Simulation summary

Pt$_{2}$VSi [P2$_{1}$/m, #11] was studied in PET-OMat-S (machine-learned potential), where its formation energy equals -0.4 eV/atom.

Within PBE+D3(BJ), ScB$_{5}$P$_{6}$ [Amm2, #38] is found to have a density of 2.538 g/cm³, a mean distance to the nearest neighbour of 1.900 Å, a lattice constant a of 6.251 Å, a lattice constant b of 3.246 Å, a lattice constant c of 18.37 Å and a mean distance from the Sc site to its 3 nearest neighbours of 2.326 Å.

YIn$_{2}$GaO$_{6}$ [R3, #146] was studied in MACE-MPA-0 (machine-learned potential) (remark: without LO-TO splitting), where its highest zone-center phonon frequency equals 584 cm-1.

Within GGA-PBEsol, Pb$_{2}$SnTiO$_{6}$ [Pmm2, #25] (remark: doubtful) is found to have a hole mass (harmonic mean over directions) of 0.576 m_e.

Within r²SCAN, Mn$_{3}$FePd$_{3}$Ni [Imm2, #44] (+3% uniaxial strain along [100]) (remark: not the ground state) is found to have a net magnetic moment of 2.2 μB/atom.

Within GGA-PBE, Sc2GaAl3N6 [Cm] (+2% biaxial strain in the (100) plane) is found to have a calculated smallest direct gap of 1.461 eV.

Ag$_{2}$Al$_{3}$ [P$\bar{3}$m1, #164] (-1.5% uniaxial strain along [0001]) was studied in LDA, where its density of states within about 0.2 eV of the Fermi level equals 0.330 states/eV per atom.

Within HSE06@PBE, MgH$_{4}$ZnO$_{4}$ [P2/m, #10] (-1.2% biaxial strain in the (100) plane) is found to have a calculated smallest direct gap of 5.283 eV.